With PET-MAD-S 1.6 (machine-learned potential), we obtain for Ge3Hg4SnSr6 (C2, No. 5) a bulk modulus of 37 GPa.
With HSE, we obtain for PPdSr (I4_1md, No. 109) a theoretical band gap of 0.00 eV.
Calculations on Sb replacing Cd (Sb_Cd) in BaCd2K2Te4 (P-1, No. 2) (sublattice concentration 1/6) with DD-RSH-CAM yield a theoretical widest gap near the Fermi level of 1.678 eV, a theoretical gap between filled and empty levels of 1.678 eV, a net spin moment of the cell of 1 μB and a largest spin moment on one atom of 0.468 μB.
With HSE, we obtain for Cs2Se2SnTe2Zn (C2, No. 5) a bulk modulus of 16 GPa.
With HSE, we obtain for CuScY(1 1 0) (I4mm, No. 107) (11.7-Å-thick slab) a work function of 2.99 eV.
With GGA-PBEsol, we obtain for S replacing Br (S_Br) in a sheet of Br2La (sublattice concentration 1/24) (remark: doubtful) a work function of 4.05 eV.
Calculations on In replacing Ge (In_Ge) in BaGa2GeMn (P2/m, No. 10) (sublattice concentration 1/6) with HSE yield a density of states within about 0.4 eV of the Fermi level of 0.280 states/eV per atom.
With HSE, we obtain for BrI4Na5(1 0 0) (I4/mmm, No. 139) (9.0-Å-thick slab) a surface energy of 0.19 J/m².